DFT results

According to DFT-PBEsol, AgCoP (space group F-43m) has a density of states within about 0.2 eV of the Fermi energy of 0.943 states/eV per atom, a Fermi velocity averaged over the Fermi surface of 3.916 10⁵ m/s, a spin polarization P close to the Fermi level of -3.70 %, a shear modulus (VRH average) of 27.73 GPa, a Young's modulus (Voigt–Reuss–Hill average) of 78.38 GPa and a c11 of 201.8 GPa.
At the BLYP level, TaZrN (space group P4/nmm) (in the TaMoN lattice) shows a computed band gap of 0.00 eV.
At the DFT-PBEsol level, In4P3Sb (space group Amm2) ((100)-plane biaxial strain: +1.5%, cell clamped out of plane) shows a lowest optical phonon frequency at Γ (imaginary shown as negative) of 36.62 1/cm.
At the DFT-PBEsol level, Sc2ZnAl3 (space group R-3m) shows a density of states within about 0.2 eV of the Fermi energy of 0.719 states/eV per atom.
According to SevenNet-0 (machine-learned potential), ScCoNiB2 (space group I-4m2) (remark: without LO-TO splitting) has an ω_max(Γ) of 468 1/cm.
At the hybrid DFT (HSE06) level, SrCu2In2 (space group I4/mmm) shows a heat of formation of -0.23 eV per atom.
At the r2SCAN+rVV10 level, Mo3S5Te (space group P31m) shows a heat of formation of -0.74 eV per atom.
At the SCAN0 level, GeO (space group P2_13) shows a computed band gap of 4.55 eV.
At the hybrid DFT (HSE06) level, RbFeTe2 (space group C2/c) shows a computed band gap of 1.48 eV.
At the hybrid DFT (HSE06) level, AcAgOS (space group P4/nmm) (on the lattice of AcAgOSe) shows a computed min. direct gap of 2.019 eV.
According to DFT-PBEsol, KLu2NbO6 (space group R3) has a volume per atom of 13.9 A^3/atom.
At the PET-OMat-S (machine-learned potential) level, CaGaAlS4 (space group Cmcm) shows a shear modulus (VRH average) of 13.30 GPa, a Young's modulus (Voigt–Reuss–Hill average) of 36.87 GPa, a Voigt-Reuss-Hill Poisson ratio ν_VRH of 0.386, an aggregate compressional wave velocity VP of 5.155 km/s, a polycrystalline transverse sound velocity of 2.220 km/s and a Debye temperature (elastic) of 261.4 K.
At the DFT-PBEsol level, Au4Ag3 (space group I4/mmm) shows a crystallographic density Dx of 15.68 g/cm³, a mean distance to the closest neighbouring atom of 2.868 Å, an a-axis length of 2.870 Å, a c of 28.58 Å and an average distance from the Ag site to the atoms in its nearest-neighbour shell of 2.931 Å.
According to DFT (r2SCAN), ZrGaCd2 (space group I4/mmm) has a density of states within about 0.2 eV of the Fermi energy of 0.785 states/eV per atom and a Fermi velocity averaged over the Fermi surface of 4.468 10⁵ m/s.
At the PET-OMat-S (machine-learned potential) level, Al2S2Se (space group I4_1md) shows a c44 of 20.07 GPa, a highest Γ-point phonon frequency of the simulation cell of 487.1 1/cm, a Voigt-Reuss-Hill Poisson ratio ν_VRH of 0.215, an aggregate compressional wave velocity VP of 4.569 km/s, a polycrystalline transverse sound velocity of 2.752 km/s and a Debye temperature (elastic) of 309.5 K.
According to hybrid DFT (HSE06), δ-Pd2Al3 (at a pressure of 3 GPa) (remark: without LO-TO splitting) has an ω_max(Γ) of 347 1/cm.
At the DFT-PBEsol level, In3Se2S2 (space group C2/m) ((001) biaxial strain, ε = -3%) shows a volume per atom of 22.5 A^3/atom.
At the vdW-DF-cx level, Pb5STe4 (space group R3m) shows a heat of formation of -0.20 eV per atom.
According to sX-LDA, ScNbS4 (space group P2/c) has a computed band gap of 0.81 eV.
According to HSE12, VSe (space group Pnma) has a density of states within about 0.4 eV of the Fermi energy of 0.362 states/eV per atom.
According to DFT-PBEsol, AgCuIn4 (space group P4/mmm) has a lowest optical phonon frequency at Γ (imaginary shown as negative) of 69.51 1/cm.
At the PBEsol+DMFT level, TiTaZn4 (space group P4/mmm) shows a computed band gap of 0.00 eV.
According to DFT (r2SCAN), Cd5ZnTe3SSe2 (space group Cm) has a heat of formation of -0.66 eV per atom.
According to hybrid DFT (HSE06), In2Ga2P3Sb (space group R3m) has a volume per atom of 25.1 A^3/atom.
At the hybrid DFT (HSE06) level, MgLaCuP2 (space group Cm) shows a computed band gap of 1.10 eV.
At the DFT (LDA) level, SrCaPt3Zn (space group R3m) ([1-100] axis strained uniaxially by -0.75%) shows a volume per atom of 18.1 A^3/atom.
According to DFT-PBEsol, LaPdNiZn (space group R3m) has a volume per atom of 18.7 A^3/atom.
At the DFT-PBEsol level, Ba2FeO2F2 (space group I4/mmm) (remark: without LO-TO splitting) shows an ω_max(Γ) of 404 1/cm.
According to HSE03, 2H-VSe2 (space group P63/mmc) has a net magnetization of 0.33 μB per atom.
According to rev-vdW-DF2, Cs2SrZn2Se3S (space group Cm) has a computed min. direct gap of 1.607 eV.
At the vdW-DF-cx level, NbMoN (space group P31m) shows a density of states within about 0.2 eV of the Fermi energy of 0.638 states/eV per atom.
At the hybrid DFT (HSE06) level, Mg4Al3GaAs4O4 (space group P1) shows a heat of formation of -1.50 eV per atom.